Simulation summary

| formula | system | method | remark | result |
|---|---|---|---|---|
| a-InGaZnO4 (6.9 OH/nm²) | F atom (bonded to Ga of the surface; accepting an H bond from O) of reacted F2 (split into F (on Ga and Zn) and F (on Ga)), areal coverage of 0.86 per square nanometer | PBEsol ΔSCF on r2SCAN+rVV10 geometries | not checked against measurements; one small patch, and a learned potential made the glass; the surface is metastable, as it has a lower form; other products may be lower | core-level F 1s binding-energy shift (relative to F bonded to F in gaseous F2) -7.98 eV |
| initially clean α-Al2O3(0001) slab in which 2.9 oxygen atoms per nm² have each been exchanged for 2 Cl | reaction O(surface) + 2 HCl(g) → 2 Cl(surface) + H2O(g), cell area 1.37 nm² | RPBE//r2SCAN+rVV10 | not checked against measurements | mean reaction energy (from zero up to this coverage) -1.42 eV; mean reaction energy (from 0.7 per nm² up to this coverage) -1.22 eV |
| initially clean W(110) after adsorption of 21.2 O atoms per nm² | cell area 0.85 nm² | r2SCAN+rVV10 | a rebuilt layer, which a real surface needn't reach; this coverage is unstable against its neighbours, or a lower structure was missed | mean Bader charge before the modification (surface W bonded to 3 O of the added atoms) -0.07 e; mean Bader charge after the modification (surface W bonded to 3 O of the added atoms) 0.98 e; mean length of the intact back bonds to W before the modification (surface W bonded to 3 O of the added atoms) 2.717 Å; mean length of the intact back bonds to W after the modification (surface W bonded to 3 O of the added atoms) 2.737 Å |
| TS1 for Si–O cleavage by H3PO4 in the SiO2 cluster model Si(OSiH3)(OH)F-OSiH3 in aqueous solution | 3 further explicit waters, etchant at 1 mol/L, associative path; at this point: Si-O forms | ωB97M-V/SMD//B3LYP-D4 | - | Si-O Wiberg bond order (bond to the leaving group) 0.73; intrinsic atomic orbital charge on the central Si 1.95 e; intrinsic atomic orbital charge on the leaving O -1.01 e; Si-O Wiberg bond order (forming bond) 0.24 |
| InAs (indium arsenide) | O_i defect | DD-RSH-CAM | - | distance from the O atom to its nearest neighbour, As (charge 0) 1.74 Å |
| bare β-Ga2O3(010) | surface O atom (bonded to 2 Ga, and to Hf of the adsorbate; 0.1 Å above the adsorbate-free surface's top heavy atom) beside the adsorbed product of the step HfCl4 → HfCl3* + Cl*, coverage 0.73 per nm² | r2SCAN on r2SCAN+rVV10 geometries | the surface is metastable, as it has a lower form; the product may have lower forms | Bader charge of O (ground state) -1.27 e; Bader charge of O (with the core hole, counting its charge) -0.78 e |
| otherwise H-terminated Si(110) | reaction NH3(g) → NH2* + H* (dissociative adsorption) at two top atoms that surface each other across a trough (bare Si and bare Si), surface supercell of 1.25 nm² | r2SCAN+rVV10 | - | length of the new N-Si bond in the product 1.73 Å; length of the new H-Si bond in the product 1.49 Å |
| monoclinic HfO2(010) between Pt(111) electrodes | Hf atom (bonded to 7 O at 2.05 to 2.22 Å; 5.3 Å into the monoclinic HfO2(010) from the electrode's outer plane) in a stack | PBEsol ΔSCF on r2SCAN geometries | atoms' shifts narrowly missed their lab check; one small model of the interface; the oxide's binding energies are probably too high | difference of the Hf 4f binding energy from that of gaseous HfF4 (the solid's counted from the Fermi level, and the gas's from the vacuum level) -9.02 eV |